the Bethe-Salpeter equation (on r2SCAN's bands, from G0W0's gap) gives Si(OH)₂F₂ (space group P2₁/c, monoclinic) (gap: G0W0) a computed first bright exciton energy (based on the G0W0 gap) of 9.74 eV.

r²SCAN gives Ba₂Ge (space group Pnma, orthorhombic) a net magnetization of 0.00 Bohr magnetons per atom.

r²SCAN gives Ta₂MoOs (space group Fm3̄m, cubic) a ρ of 16.60 g/cm³, a signed distance to the hull of all other phases (positive above) of -85 meV atom⁻¹, a cohesion energy of 7.87 eV/atom and a DOS at the Fermi level of 0.25 per eV per atom.

r²SCAN predicts that Ba₃CaMoO₇ (space group P2₁, monoclinic) has a net magnetization of 0.00 Bohr magnetons per atom.

r²SCAN gives Cs₆W₂MoO₁₂ (space group C2/c, monoclinic) a V/N of 22.2 A^3/atom.

r2SCAN+rVV10 predicts that IrSCl (space group Pmmn, orthorhombic) has a largest principal effective mass of holes of 1.72 m_e, an energy separation between the highest and second-highest valence bands at the VBM k-point of 0.98 eV, a minimum CB to CB+1 separation ΔE_min around the CBM of 0.05 eV, a smallest separation ΔE_min to the next band for near-edge hole states of 0.76 eV, an electron effective mass along the lightest in-plane direction of 0.07 m_e and an in-plane electron effective mass anisotropy ratio (max/min) of 36.2.

r²SCAN gives α-quartz GeO₂ (space group P3₁21, trigonal) a conduction-band density of states effective mass of 0.418 m_e, an electron effective mass in the lightest direction of 0.396 m_e, a heaviest principal electron mass of 0.439 m_e, a smallest direct gap between the first and second conduction bands near the band edge of 4.29 eV, a m*_DOS,h of 24.047 m_e and an effective hole mass mh* along the direction of smallest mass of 4.439 m_e.

PBEsol with the coupling to phonons predicts that rock-salt ThAs has a γ of 4.76 mJ/(mol K²).

r²SCAN gives CaPt₅ (space group P6/mmm, hexagonal) a maximum zone-center phonon frequency without the nonanalytic correction of 230 1/cm, a lowest optic-mode frequency ω_opt,min of 52 1/cm and a frequency of Ca vibrating in phase with its periodic images of 139 1/cm.

r2SCAN+rVV10 predicts that Li₂CdSe₂ (space group P4̄m2, tetragonal) has a V/N of 21.9 A^3/atom.

r2SCAN+rVV10 predicts that CaBi₂Br₂ (space group P3̄m1, trigonal) has an average electron effective mass of 0.09 m_e.

r²SCAN gives BaLa₂MgO₅ (space group I4/mcm, tetragonal) a net magnetization of 0.00 Bohr magnetons per atom.

BEEF-vdW against the same mixture gives L21 MgNi₂Sb (compare: mixture) a formation energy from competing phases (BEEF-vdW) of 59 meV atom⁻¹.

r2SCAN+rVV10 gives BiSb3O6 (space group P1) a static relative permittivity of 32.7.

a relaxation time of 10 fs in r2SCAN with spin-orbit coupling predicts that CaAuAs (space group F4̄3m, cubic) (temperature: 300, doping: 20) has a maximum n-type power factor at 300 K (τ = 10 fs) of 16.5 μW/(cm K²).

r2SCAN, of the electrons alone, at long wavelengths predicts that TiO₂ (space group P2₁/c, monoclinic) has a RI of 2.606 and a double refraction of 0.162. Experimentally, TiO2 (phase not stated) has a refractive index of 2.71 (average index). Experimentally, TiO2 (rutile, P42/mnm) has a size of the birefringence of 0.287 (visible).